PdGe64 (R-3m, #166), nitrogen interstitial
functional: the study of a defect (r²SCAN, against HSE06's band edges)
defect formation energy (DFE) with EF at the center of the band gap, under defect-favoring growth conditions: 3.05 eV
ΔEf of the interstitial (EF at mid-gap, μ of the pure element): 2.02 eV

PtGe64 (R-3m, #166), rhodium interstitial
functional: the study of a defect (r²SCAN, against HSE06's band edges)
defect formation energy (DFE) with EF at the center of the band gap, under defect-favoring growth conditions: 2.08 eV
ΔEf of the interstitial (EF at mid-gap, μ of the pure element): 0.82 eV

Ca2PN3 (Cmce, #64), carbon substituting for nitrogen
functional: the study of a defect (r²SCAN, against HSE06's band edges)
defect formation energy (DFE) with EF at the center of the band gap, under defect-favoring growth conditions: 1.51 eV

Ge2SiO6 (Ibam, #72), silicon-on-germanium antisite
functional: the study of a defect (r²SCAN, against HSE06's band edges, with one trapped carrier's self-interaction removed)
defect formation energy (DFE) with EF at the center of the band gap, under defect-favoring growth conditions: -0.36 eV
defect formation energy at mid-gap on the lowest-energy site under the most favorable growth conditions: -0.36 eV

ordered Ga0.5Al0.5Sb (R3m, #160), strontium substituting for gallium
functional: the study of a defect (r²SCAN, against HSE06's band edges)
defect formation energy (DFE) with EF at the center of the band gap, under defect-favoring growth conditions: 2.47 eV
defect formation energy at mid-gap on the lowest-energy site under the most favorable growth conditions: 2.47 eV

BaCaSi (Pnma, #62), carbon interstitial
functional: the study of a defect (r²SCAN, against HSE06's band edges)
defect formation energy (DFE) with EF at the center of the band gap, under defect-favoring growth conditions: 1.47 eV
ΔEf of the interstitial (EF at mid-gap, μ of the pure element): 1.36 eV

Bi2O2Se (I4/mmm, #139), vacancy on the selenium sublattice
functional: the study of a defect (r²SCAN, against HSE06's band edges)
defect formation energy (DFE) with EF at the center of the band gap, under defect-favoring growth conditions: -0.27 eV

zinc-blende InP (F-43m), Zn on In's site
functional: the study of a defect (r²SCAN+rVV10, against HSE06's band edges)
defect formation energy (DFE) with EF at the center of the band gap, under defect-favoring growth conditions: 0.30 eV

Y2ScN3 (P-3m1, #164), hydrogen interstitial
functional: the study of a defect (r²SCAN, against HSE06's band edges)
defect formation energy (DFE) with EF at the center of the band gap, under defect-favoring growth conditions: 0.34 eV

γ-Y2Si2O7, hydrogen interstitial
functional: the study of a defect (r²SCAN, against HSE06's band edges)
defect formation energy (DFE) with EF at the center of the band gap, under defect-favoring growth conditions: 1.29 eV

ordered MgSnAs0.5P1.5 (C2, #5), nickel substituting for tin
functional: the study of a defect (r²SCAN+rVV10, against HSE06's band edges)
defect formation energy (DFE) with EF at the center of the band gap, under defect-favoring growth conditions: 2.71 eV
defect formation energy at mid-gap on the lowest-energy site under the most favorable growth conditions: 2.71 eV

MgGaAlO4 (P4_122, #91), magnesium-on-aluminum antisite
functional: the study of a defect (r²SCAN, against HSE06's band edges, with one trapped carrier's self-interaction removed)
defect formation energy (DFE) with EF at the center of the band gap, under defect-favoring growth conditions: 0.39 eV